First-principles data

[r2SCAN shifted to the HSE06 gap] AgCuIn2S4 (I-42m): calculated onset above band gap = 0.02 eV, onset of direct absorption at 10 per μm = 2.52 eV, direct absorption at 589 nm = 7.5 per μm, efficiency of an ideal solar cell 0.5 μm thick by direct absorption = 31.7 %